Simulation summary

GGA-PBEsol predicts that Br replacing O in 2H-NiBaO3 (P63/mmc) (8.33% Br doping) has a net spin magnetization integrated over the cell of 1 μB and a largest atomic spin magnetic moment of 0.633 μB.
HSE predicts that Ir<sub>Rh</sub> in a sheet of RhS<sub>3</sub>Sb (1 in every 8 substituted) has an E<sub>vac</sub> − E<sub>CBM</sub> of 4.5 eV.
LDA gives Cd<sub>Ga</sub> (site 5 of 6) in AlGa<sub>6</sub>Sb<sub>7</sub> (P1) (1 in every 12 substituted) (remark: doubtful: it includes the strain energy of another functional's geometry) a ΔE<sub>sub</sub> of 0.6 eV.
rVV10 gives SnPtO4 (C2/m) a mean atomic volume of 13 Å³ per atom.
r2SCAN+SOC gives neutral W<sub>i</sub> in O<sub>12</sub>SrW<sub>4</sub> (Im-3m) (relative to the pure elements, supercell of 34 atoms) (remark: doubtful: it includes the strain energy of another functional's geometry) a formation energy of 5.7 eV.
GGA-PBEsol predicts that Ni<sub>Ga</sub> in D03 Fe<sub>3</sub>Ga (12.5% Ni substitution) has a unit-cell parameter a of 5.661 Å, a mean dopant-site bond length (CN = 8) of 2.417 Å and a change in cell volume per atom of -0.290 %.
r²SCAN predicts that Ta5TiIn2 (I4/mmm) has a D(E) averaged from about 0.4 eV below to about 0.4 eV above E<sub>F</sub> of 0.692 states/eV per atom and a Ti<sub>3</sub>In–Ta<sub>3</sub>In mixing energy (P4/mmm endmembers as reference) of 59.65 meV atom⁻¹.
HSE predicts that Ba<sub>3</sub>Nb<sub>4</sub>O<sub>15</sub>Sr<sub>2</sub> (P3m1) has a theoretical E<sub>g</sub> of 4.2 eV.
MS-B86bl gives Ge substituting for P in BaHfP2O8 (C2/m) (1 in 6) a net spin magnetization integrated over the cell of 1 μB and a largest atomic spin magnetic moment of 0.685 μB.
SevenNet-l3i5 (machine-learned potential) predicts that Mo<sub>3</sub>NbTaW (P2<sub>1</sub>/m) has a softest optical mode frequency at q = 0 (negative if unstable) of 74.59 cm⁻¹.
r²SCAN predicts that the (001) surface of CrRh2Te4 (C2/m) (5.9 Å film) has a magnetic moment per atom of 0.4 Bohr magnetons per atom.
HISS+SOC gives the AuBaNiSn<sub>2</sub> (100) surface (P4/nmm) (4.7 Å thick) an E<sub>vac</sub> − E<sub>F</sub> of 3.0 eV.
r²SCAN predicts that Te<sub>Ca</sub> in pyrochlore Ca<sub>2</sub>Nb<sub>2</sub>O<sub>7</sub> (1 in every 8 substituted) (remark: doubtful: two programs disagree under PBEsol) has a largest atomic spin magnetic moment of 0.546 μB.
SevenNet-0 (machine-learned potential) gives the C<sub>3</sub>Mo<sub>4</sub> (11-20) surface (R3m) (6.0 Å thick) a surface energy of 2.3 J/m².
HSE gives Co2NiPt7Cu6 (P1) a D(E) averaged from about 0.4 eV below to about 0.4 eV above E<sub>F</sub> of 0.332 states/eV per atom, a spin polarisation of the electronic states near the Fermi level of -18.27 % and a largest atomic spin magnetic moment of 2.354 μB.
WC predicts that AuNiPdZn (Pmmm) (remark: doubtful: it includes the strain energy of another functional's geometry) has a Ni<sub>2</sub>AuZn–Pd<sub>2</sub>AuZn mixing energy (P4/mmm endmembers as reference) of 8.321 meV atom⁻¹.
r²SCAN predicts that neutral Sc<sub>Ag</sub> in AgF<sub>6</sub>Rb<sub>2</sub>Sc (R-3) (supercell of 40 atoms) (remark: doubtful: the moment doesn't fit the electron count, so bands are partly filled on this k-mesh) has a net spin magnetization integrated over the cell of 1.407 μB and a largest atomic spin magnetic moment of 0.650 μB.
r²SCAN gives CuMoNi<sub>2</sub> (P4/mmm) a D(E) averaged from about 0.4 eV below to about 0.4 eV above E<sub>F</sub> of 0.778 states/eV per atom.
LDA gives the GeSn<sub>4</sub>Te<sub>5</sub> (100) surface (I4) (14.7 Å thick) (remark: doubtful: it includes the strain energy of another functional's geometry) a surface energy of 0.4 J/m².
r²SCAN gives the KRhSe<sub>2</sub> (10-10) surface (P-3m1) (6.6 Å thick) an E<sub>vac</sub> − E<sub>CBM</sub> of 4.2 eV.
GGA-PBEsol gives the Al<sub>8</sub>CuRh<sub>2</sub> (010) surface (C2/m) (20.4 Å thick) a surface energy of 1.3 J/m².
PET-MAD-S 1.6 (machine-learned potential) predicts that a neutral Sc-on-In antisite in Sc4In2AlN7 (C2/m) (42-atom cell, from the pure elements) has a formation energy of -4.7 eV.
optPBE-vdW predicts that MgNi4Ga3 (R-3m) has a D(E) averaged from about 0.4 eV below to about 0.4 eV above E<sub>F</sub> of 0.498 states/eV per atom.
rev-vdW-DF2 predicts that AlGa<sub>3</sub>I<sub>4</sub>S<sub>4</sub> (Cm) (remark: doubtful: it includes the strain energy of another functional's geometry) has a GaSI–AlSI mixing energy (Pmn21 endmembers as reference) of 0.889 meV atom⁻¹.